compound; case; functional; remark; effective U of the defect [eV]
peroxide center from intrinsic hole trapping (q = +2) in low-density amorphous InGaZnO₄ at 4.75 g/cc; on atoms near (within a few Å of) an O site of the highest valence state, which started with Zn bonds of 2.00, 2.07 and 2.18 Å and one In bond of 2.20 Å; DD-PBE0; "a learned potential made the glass; not checked against measurements, and a related check on crystals missed; a single hole may be bound too weakly; one site in one model"; -0.17